Calculated properties

r2SCAN+rVV10 predicts that niobium and nitrogen co-doped monoclinic HfO2 (P21/c) with cation-site and anion-site dopant fractions of 6.25% and 3.12% respectively (σ = 0, single SQS configuration, Hf30Nb2O62N2) (remark: not checked against measurements) has a Hill bulk modulus of 201 GPa and a Hill shear modulus of 104 GPa.

r2SCAN gives polar orthorhombic (Pca21) ZrO2 with Ni on 6.25% of the cation sites and compensating vacancies on 3.12% of the O sites (stress-free, one quasi-random Zr30Ni2O62 cell) (remark: not checked against measurements) a Hill bulk modulus of 192 GPa and a Hill shear modulus of 87 GPa.

r2SCAN+rVV10 predicts that tetragonal (P42/nmc) ZrO2 with Lu on 12.5% of the cation sites and compensating vacancies on 3.12% of the O sites (stress-free, one quasi-random Zr28Lu4O62 cell) (remark: not checked against measurements) has a Hill bulk modulus of 191 GPa and a Hill shear modulus of 77 GPa.

r2SCAN+rVV10 predicts that P21/c monoclinic HfO2 with 6.25% Y and 3.12% Ti cation-site substitution and 1.56% compensating O-site vacancies (σ = 0, single SQS configuration, Hf29Y2TiO63) (remark: not checked against measurements) has a Hill bulk modulus of 190 GPa and a Hill shear modulus of 98 GPa.

r2SCAN+rVV10 predicts that tetragonal (P42/nmc) ZrO2:La,F with La at a cation-site fraction of 12.5% and F at an anion-site fraction of 6.25% (σ = 0, single SQS configuration, Zr28La4O60F4) (remark: not checked against measurements; the tetragonal cell is distorted, and is tetragonal only on average) has a Hill bulk modulus of 187 GPa and a Hill shear modulus of 65 GPa.

r2SCAN+rVV10 predicts that HfO2 in the polar orthorhombic Pca2_1 structure with Gd replacing 12.5% and Si replacing 6.25% of the cations, charge-balanced by vacancies on 3.12% of the O sites (σ = 0, single SQS configuration, Hf26Gd4Si2O62) (remark: not checked against measurements; the polar phase is strongly distorted) has a Hill bulk modulus of 95 GPa and a Hill shear modulus of 78 GPa.

r2SCAN gives HfO2 in the polar orthorhombic Pca2_1 structure with La replacing 12.5% and Ce replacing 6.25% of the cations, charge-balanced by vacancies on 3.12% of the O sites (σ = 0, single SQS configuration, Hf26La4Ce2O62) (remark: not checked against measurements; the polar phase is strongly distorted) a Hill bulk modulus of 194 GPa and a Hill shear modulus of 88 GPa.

PBEsol predicts that polar orthorhombic (Pca21) Hf0.5Zr0.5O2 with Ti on 12.5% of the cation sites (stress-free, one quasi-random Hf14Zr14Ti4O64 cell) (remark: not checked against measurements; uncertain, as one strain is very soft) has a Hill bulk modulus of 174 GPa and a Hill shear modulus of 100 GPa.

r2SCAN+rVV10 gives Hf0.5Zr0.5O2 in the tetragonal P42/nmc structure with Ni replacing 9.38% of the cations, charge-balanced by vacancies on 4.69% of the O sites (σ = 0, single SQS configuration, Zr15Hf14Ni3O61) (remark: not checked against measurements; the tetragonal cell is distorted, and is tetragonal only on average) a Hill bulk modulus of 199 GPa and a Hill shear modulus of 75 GPa.

r2SCAN+rVV10 gives ZrO2 in the polar orthorhombic Pca2_1 structure with Y replacing 3.12% and Sc replacing 3.12% of the cations, charge-balanced by vacancies on 1.56% of the O sites (σ = 0, single SQS configuration, Zr30YScO63) (remark: not checked against measurements) a Hill bulk modulus of 209 GPa and a Hill shear modulus of 102 GPa.

HSE06 gives polar orthorhombic (Pca21) ZrO2 with S on 6.25% of the anion sites (Zr32O60S4 supercell, zero stress) (remark: not checked against measurements) a Hill bulk modulus of 191 GPa and a Hill shear modulus of 87 GPa.

r2SCAN predicts that polar Pca2₁ Hf0.5Zr0.5O2 containing Gd on 12.5% of cation sites together with compensating O-site vacancies on 3.12% of O sites (σ = 0, single SQS configuration, Hf14Zr14Gd4O62) (remark: not checked against measurements) has a Hill bulk modulus of 199 GPa and a Hill shear modulus of 87 GPa.

LDA gives polar orthorhombic (Pca21) ZrO2 with Gd on 6.25% of the cation sites, Ti on 3.12% of the cation sites and compensating vacancies on 1.56% of the O sites (stress-free, one quasi-random Zr29Gd2TiO63 cell) (remark: not checked against measurements; uncertain, as one strain is very soft) a Hill bulk modulus of 221 GPa and a Hill shear modulus of 98 GPa.

HSE06 predicts that Sc/H co-substituted polar orthorhombic HfO2, Sc at 3.12% of the cation sublattice and H at 1.56% of the anion sublattice (σ = 0, single SQS configuration, Hf31ScO63H) (remark: not checked against measurements) has a Hill bulk modulus of 219 GPa and a Hill shear modulus of 117 GPa.

LDA gives polar Pca2₁ ZrO2 containing Pb on 3.12% of cation sites together with compensating O-site vacancies on 1.56% of O sites (σ = 0, single SQS configuration, Zr31PbO63) (remark: not checked against measurements) a Hill bulk modulus of 208 GPa and a Hill shear modulus of 103 GPa.

r2SCAN+rVV10 gives monoclinic HfO2 (P21/c) with Sc on 6.25% of its metal sites, 1.56% of its O sites vacant as charge compensation and an extra 3.12% vacant without it (σ = 0, single SQS configuration, Hf30Sc2O61) (remark: not checked against measurements) a Hill bulk modulus of 190 GPa and a Hill shear modulus of 98 GPa.

LDA gives HfO2 in the polar orthorhombic Pca2_1 structure with Al replacing 6.25% and Ce replacing 3.12% of the cations, charge-balanced by vacancies on 1.56% of the O sites (σ = 0, single SQS configuration, Hf29Al2CeO63) (remark: not checked against measurements) a Hill bulk modulus of 220 GPa and a Hill shear modulus of 101 GPa.

PBEsol gives polar Pca2₁ Hf0.5Zr0.5O2 containing Lu on 12.5% of cation sites together with compensating O-site vacancies on 3.12% of O sites (σ = 0, single SQS configuration, Hf14Zr14Lu4O62) (remark: not checked against measurements) a Hill bulk modulus of 205 GPa and a Hill shear modulus of 87 GPa.

r2SCAN+rVV10 gives P21/c monoclinic Hf0.5Zr0.5O2 with 3.12% Y and 3.12% Ga cation-site substitution and 1.56% compensating O-site vacancies (σ = 0, single SQS configuration, Hf15Zr15YGaO63) (remark: not checked against measurements) a Hill bulk modulus of 174 GPa and a Hill shear modulus of 90 GPa.

HSE06 predicts that polar Pca2₁ ZrO2 containing Sc on 6.25% of cation sites together with compensating O-site vacancies on 1.56% of O sites (σ = 0, single SQS configuration, Zr30Sc2O63) (remark: not checked against measurements) has a Hill bulk modulus of 205 GPa and a Hill shear modulus of 102 GPa.

PBEsol gives the polar Pca2₁ phase of ZrO2 with 3.12 cat.% Ge and 3.12 cat.% Ti (σ = 0, single SQS configuration, Zr30GeTiO64) (remark: not checked against measurements) a Hill bulk modulus of 181 GPa and a Hill shear modulus of 94 GPa.

r2SCAN predicts that Hf0.25Zr0.75O2 (Pca2₁) doped with Ce at 3.12% of the cation sublattice (σ = 0, single SQS configuration, Zr24Hf7CeO64) (remark: not checked against measurements) has a Hill bulk modulus of 207 GPa and a Hill shear modulus of 107 GPa.

r2SCAN+rVV10 predicts that tetragonal (P42/nmc) ZrO2 with Y on 3.12% of the cation sites and V on 3.12% of the cation sites (stress-free, one quasi-random Zr30YVO64 cell) (remark: not checked against measurements) has a Hill bulk modulus of 189 GPa and a Hill shear modulus of 67 GPa.

r2SCAN+rVV10 predicts that tetragonal ZrO2 (P42/nmc) whose cation sites are 6.25% La and 3.12% Ti and whose O sites are 1.56% vacant for charge compensation (σ = 0, single SQS configuration, Zr29La2TiO63) (remark: not checked against measurements) has a Hill bulk modulus of 196 GPa and a Hill shear modulus of 63 GPa.